Simulation summary

With PBE, we obtain for the (110) face of rock-salt ZrN in Fm-3m (thickness t = 6.4 Å) an E_vac − E_F of 2.93 eV. In the lab, ZrN (Fm-3m) shows a work function of 3.9 eV.
With HSE06, we obtain for the (001) face of RuSbS in P21/c (thickness t = 8.6 Å) an E_vac − E_F of 4.90 eV.
With LDA, we obtain for a sheet of TaMoSe4 in C2/m (1 layer) an E_vac − E_F of 5.73 eV.
Calculations on a (001)-oriented film of In (~7 Å thick, outermost In replaced by Fe) with PBEsol yield an E_vac − E_F of 4.36 eV.
With r2SCAN, we obtain for the (100) face of CuBiOTe in P4/nmm (thickness t = 6.0 Å) an E_vac − E_F of 3.64 eV.
Calculations on the (001) face of Nb2WMo2 in C2/m (thickness t = 8.2 Å) with LDA yield an E_vac − E_F of 3.77 eV.
With rev-vdW-DF2, we obtain for the (001) surface of rock-salt ScN in Fm-3m (18.1 Å film) an E_vac − E_F of 3.90 eV.
With rSCAN, we obtain for the (110) surface of Al in Fm-3m (12.8 Å film) an E_vac − E_F of 4.27 eV. Experiment gives it a work function of 4.28 eV (fcc, (110) face).
Calculations on a two-dimensional crystal of Janus PtSSe in P3m1 (4 ML) with LDA yield an E_vac − E_F of 5.80 eV.
Calculations on the (100) face of C11b NbSi2 (thickness t = 8.2 Å) with PBEsol yield an E_vac − E_F of 4.26 eV. In experiments on NbSi2 (P6222), the work function is 4.18 eV (298 K).
With PBE+D3(BJ), we obtain for the (111) surface of Ag in Fm-3m (4.7 Å film) an E_vac − E_F of 4.62 eV. Experimentally, the (111) surface of Ag (Fm-3m) has a work function of 4.5 eV (single crystal, (111) face, 298 K, UPS secondary electron cutoff).
Calculations on the (11-20) face of BaSi2 in P6/mmm (thickness t = 8.2 Å) with PBE yield an E_vac − E_F of 3.18 eV.